{"compound": "beta-Ga2O3", "space_group": "C2/m", "system": "C on O's site next to Cl on O's site, charge 0, spin 1/2, on the O site with 3 Ga at a mean 1.91 Å and the O site with 4 Ga at a mean 2.01 Å, about Cs symmetry, nucleus: Ga with 4 O at 1.95 to 2.14 Å, 1 C at 1.97 Å and 1 Cl at 2.48 Å, 1.97 Å from the atom with the most spin, mean of 2 alike", "method": "HSE06 hybrid DFT", "remark": "this charge is never the stable one", "quadrupole coupling eQVzz/h of ⁶⁹Ga [MHz]": -52.7, "field-gradient asymmetry η": 0.32, "net spin on the atom (in its Voronoi cell) [electrons]": 0.004, "net s spin on the atom (in its PAW sphere) [electrons]": -0.004, "net p spin on the atom (in its PAW sphere) [electrons]": -0.001, "net d spin on the atom (in its PAW sphere) [electrons]": 0.005}
{"compound": "wurtzite gallium nitride", "system": "Ca–Ca defect pair (Ca_Ga–Ca_Ga), charge -1, spin 1/2, about Cs symmetry, nucleus: Ga with 4 N at 1.91 to 1.94 Å, 1.91 Å from the atom with the most spin, mean of 2 alike", "method": "r2SCAN on HSE06 geometries", "quadrupole coupling eQVzz/h of ⁶⁹Ga [MHz]": 11.3, "net spin on the atom (in its Voronoi cell) [electrons]": -0.007}
{"compound": "InGaZnO4 (IGZO)", "space_group": "P2/m, monoclinic", "system": "vanadium-on-Ga substitution, Ga and Zn ordered in rows, charge 0, spin 1, about Cs symmetry, nucleus: Ga with 5 O at 1.87 to 2.15 Å, 3.09 Å from the atom with the most spin", "method": "r2SCAN on HSE06 geometries", "quadrupole coupling eQVzz/h of ⁶⁹Ga [MHz]": 7.71, "net spin on the atom (in its Voronoi cell) [electrons]": 0.009}